We ran rVV10 on ordered Hf<sub>0.5</sub>Zr<sub>0.5</sub>O<sub>2</sub> (space group P-4m2) and found that its computed largest energy gap near the Fermi level is 4.207 eV and its computed occupied-unoccupied gap is 4.207 eV.

We ran PBEsol on Sn substituting for Ti in rhombohedral BaTiO3 (space group R3m) (under -3% of biaxial strain in the (0001) plane, 1 in 7) and found that its computed largest energy gap near the Fermi level is 2.189 eV and its computed occupied-unoccupied gap is 2.189 eV. Measurements on undoped BaTiO3 (tetragonal, P4mm) find a band gap of 3.2 eV (approximate).

We ran HSE06 on ordered InGa<sub>0.5</sub>Al<sub>0.5</sub>O<sub>3</sub> (space group P-6m2) and found that its computed largest energy gap near the Fermi level is 3.515 eV and its computed occupied-unoccupied gap is 3.515 eV.

When a barium dopant on a rubidium site in Rb<sub>2</sub>MnS<sub>2</sub> (space group Ibam) (25% Ba) is calculated with LDA+U, the computed largest energy gap near the Fermi level is 1.467 eV and the computed occupied-unoccupied gap is 0.000 eV.